Computed values

Calculations on WSe2 (2H polytype, P63/mmc) containing 3.2×10²⁰ Br atoms per cm³ on 1% of its Se lattice sites (bulk layered crystal, periodic array of neutral dopants, at the undoped r2SCAN+rVV10 lattice) with r2SCAN on r2SCAN+rVV10 geometries (remark: not checked against measurements) yield a SOC-induced change in EF − E_CBM (undoped host, rigid-band approximation, same electron concentration) of -0.003 eV. With r2SCAN on r2SCAN+rVV10 geometries, we obtain for WSe2 (2H polytype, P63/mmc) containing 6.7×10²⁰ Br atoms per cm³ on 2.08% of its Se lattice sites (bulk layered crystal, periodic array of neutral dopants, at the undoped r2SCAN+rVV10 lattice) (remark: not checked against measurements) a SOC-induced change in EF − E_CBM (undoped host, rigid-band approximation, same electron concentration) of -0.005 eV. With r²SCAN, we obtain for ZnO (P63mc) with V on 6.25% of the Zn sites (2.6×10²¹ cm⁻³) (periodic array of neutral dopants, at the undoped r2SCAN lattice) (remark: not checked against measurements) a SOC-induced change in EF − E_CBM (undoped host, rigid-band approximation, same electron concentration) of 0.000 eV. Calculations on In2O3 (Ia-3) with Br on 1.04% of the O sites (4.8×10²⁰ cm⁻³) (periodic array of neutral dopants, at the undoped r2SCAN lattice) with r²SCAN (remark: not checked against measurements) yield a SOC-induced change in EF − E_CBM (undoped host, rigid-band approximation, same electron concentration) of -0.001 eV. With r²SCAN, we obtain for ZnSe (F-43m) with P replacing 1.56% of the Se atoms (3.4×10²⁰ cm⁻³) (periodic array of neutral dopants, at the undoped r2SCAN lattice) (remark: not checked against measurements) a SOC-induced change in E_VBM − EF (undoped host, rigid-band approximation, same hole concentration) of 0.066 eV. With r2SCAN on r2SCAN+rVV10 geometries, we obtain for substitutionally Ta-doped HfS2 (P-3m1, 11.1% of Hf sites, 1.7×10²¹ cm⁻³) (bulk layered crystal, periodic array of neutral dopants, at the undoped r2SCAN+rVV10 lattice) (remark: not checked against measurements) a SOC-induced change in EF − E_CBM (undoped host, rigid-band approximation, same electron concentration) of 0.000 eV. With r²SCAN, we obtain for GaP (F-43m) with C replacing 3.12% of the P atoms (7.7×10²⁰ cm⁻³) (periodic array of neutral dopants, at the undoped r2SCAN lattice) (remark: not checked against measurements) a SOC-induced change in E_VBM − EF (undoped host, rigid-band approximation, same hole concentration) of 0.026 eV. With r²SCAN, we obtain for MgZnO2(Pmc21):In_Mg 12.5%, 2.6×10²¹ cm⁻³ (ordered alloy, periodic array of neutral dopants, at the undoped r2SCAN lattice) (remark: not checked against measurements) a SOC-induced change in EF − E_CBM (undoped host, rigid-band approximation, same electron concentration) of -0.001 eV.